First-principles data

vdW-DF-C09 predicts that ordered K$_{0.25}$Rb$_{0.75}$ClF (Amm2) has a volume of 23.4 Å³/atom. HSE06+D3 gives BS (Fmm2) a volume of 13.9 Å³/atom. HSE06 predicts that InGa$_{5}$P$_{5}$Sb (P3m1) (-1.2% isotropic strain within the (0001) plane) has a volume of 22.2 Å³/atom. r2SCAN+D3(BJ)-ATM+SOC predicts that SbSO (I4/mmm) has a volume of 17.2 Å³/atom.